{"compound": "Sn₅Te₇", "space_group": "No. 164", "method": "r2SCAN", "density of states N(E) averaged over approximately E_F ± 0.4 eV [states/eV per atom]": 0.475}
{"compound": "CaCoGa₄", "space_group": "No. 11", "method": "WC", "density of states N(E) averaged over approximately E_F ± 0.4 eV [states/eV per atom]": 0.527}
{"compound": "Y2SnTe4", "space_group": "P-1", "method": "HSE06", "computed widest band gap in the vicinity of the Fermi level [eV]": 0.890, "computed HOMO-LUMO gap [eV]": 0.890}
{"compound": "Ni₈Sb(100) surface", "space_group": "No. 139", "system": "11.3 Å slab", "method": "vdW-DF-C09", "net magnetic moment μ [μ_B/atom]": 0.30}
{"compound": "chalcopyrite MgSiP2", "space_group": "I-42d", "system": "Re substituting for Si, 1 in 8", "method": "HSE06", "unit-cell parameter a [Å]": 5.699, "c-axis length [Å]": 10.30, "mean distance between the dopant and its 4 nearest neighbours [Å]": 2.278, "volumetric strain based on volume per atom [%]": 0.910}
{"compound": "BaNiO₃", "space_group": "No. 186", "system": "substitutional Cu on the Ni site, sublattice concentration 1/6", "method": "N12", "net magnetic moment of the simulation cell (spin only) [μ_B]": 1, "highest spin moment of any atom [μ_B]": 0.328}
{"compound": "ZrMo₃S₅Te₃", "space_group": "No. 156", "system": "substitutional Se on the S site (site 4 of 5), sublattice concentration 1/20", "method": "HSE06+D3(BJ)", "substitution energy [eV]": 0.67}
{"compound": "HgMg₂S₂Se", "space_group": "No. 8", "method": "r2SCAN", "electron effective mass m* [m0]": 0.16}